First-principles data

a free pair of neutral phosphorus and bromine atoms (lowest electronic state found, head-on collision, by centre-of-mass energy) was studied in scalar-relativistic MP2 (remark: not checked against measurements), where its distance of closest approach at 1000 eV equals 0.512 Å.
an isolated neutral Rb–Rb atom pair (lowest electronic state found, head-on collision, by centre-of-mass energy) was studied in scalar-relativistic LDA (remark: not checked against measurements), where its distance of closest approach at 1 eV equals 2.538 Å, its distance of closest approach at 3 eV equals 2.239 Å, its distance of closest approach at 10 eV equals 1.884 Å, its distance of closest approach at 30 eV equals 1.550 Å, its distance of closest approach at 100 eV equals 1.188 Å and its distance of closest approach at 300 eV equals 0.889 Å.
Within scalar-relativistic LDA, a free pair of neutral lithium and carbon atoms (lowest electronic state found, head-on collision, by centre-of-mass energy) (remark: not checked against measurements) is found to have a distance of closest approach at 1 eV of 1.235 Å, a distance of closest approach at 3 eV of 1.136 Å, a distance of closest approach at 10 eV of 0.894 Å, a distance of closest approach at 30 eV of 0.630 Å, a distance of closest approach at 100 eV of 0.4166 Å and a distance of closest approach at 300 eV of 0.2654 Å.
a free pair of neutral rhodium and lutetium atoms (lowest electronic state found, head-on collision, by centre-of-mass energy) was studied in scalar-relativistic ωB97M-V (remark: not checked against measurements), where its distance of closest approach at 1 eV equals 1.703 Å, its distance of closest approach at 3 eV equals 1.652 Å, its distance of closest approach at 10 eV equals 1.535 Å, its distance of closest approach at 30 eV equals 1.369 Å, its distance of closest approach at 100 eV equals 1.144 Å and its distance of closest approach at 300 eV equals 0.932 Å.
an isolated pair of neutral Mo and Sn atoms (lowest electronic state found, head-on collision, by centre-of-mass energy) was studied in scalar-relativistic r2SCAN (remark: not checked against measurements), where its distance of closest approach at 1000 eV equals 0.702 Å and its distance of closest approach at 3000 eV equals 0.501 Å.
a free pair of neutral carbon and rhodium atoms (lowest electronic state found, head-on collision, by centre-of-mass energy) was studied in scalar-relativistic r2SCAN (remark: not checked against measurements), where its distance of closest approach at 1000 eV equals 0.4053 Å and its distance of closest approach at 3000 eV equals 0.2617 Å.
Within scalar-relativistic r2SCAN, a free pair of neutral technetium and mercury atoms (lowest electronic state found, head-on collision, by centre-of-mass energy) (remark: not checked against measurements) is found to have a distance of closest approach at 300 eV of 0.980 Å, a distance of closest approach at 1000 eV of 0.741 Å and a distance of closest approach at 3000 eV of 0.542 Å.
Within scalar-relativistic CCSD(T), a free pair of neutral lanthanum and tantalum atoms (lowest electronic state found, head-on collision, by centre-of-mass energy) (remark: not checked against measurements; lacks spin-orbit coupling, which matters here) is found to have a distance of closest approach at 1 eV of 1.948 Å, a distance of closest approach at 3 eV of 1.873 Å, a distance of closest approach at 10 eV of 1.720 Å, a distance of closest approach at 30 eV of 1.520 Å, a distance of closest approach at 100 eV of 1.255 Å and a distance of closest approach at 300 eV of 1.006 Å.
a free pair of neutral boron and aluminum atoms (lowest electronic state found, head-on collision, by centre-of-mass energy) was studied in scalar-relativistic CCSD(T) (remark: not checked against measurements), where its distance of closest approach at 1000 eV equals 0.259 Å and its distance of closest approach at 3000 eV equals 0.1388 Å.
Within scalar-relativistic LDA, a free pair of neutral oxygen and lutetium atoms (lowest electronic state found, head-on collision, by centre-of-mass energy) (remark: not checked against measurements) is found to have a distance of closest approach at 1000 eV of 0.4705 Å and a distance of closest approach at 3000 eV of 0.3203 Å.
an isolated pair of neutral Ti and Tc atoms (lowest electronic state found, head-on collision, by centre-of-mass energy) was studied in scalar-relativistic Hartree-Fock (remark: not checked against measurements), where its distance of closest approach at 10 eV equals 1.508 Å, its distance of closest approach at 30 eV equals 1.254 Å, its distance of closest approach at 100 eV equals 1.010 Å, its distance of closest approach at 300 eV equals 0.802 Å, its distance of closest approach at 1000 eV equals 0.585 Å and its distance of closest approach at 3000 eV equals 0.4022 Å.
Within scalar-relativistic MP2, a free pair of neutral selenium and strontium atoms (lowest electronic state found, head-on collision, by centre-of-mass energy) (remark: not checked against measurements) is found to have a distance of closest approach at 3000 eV of 0.4379 Å.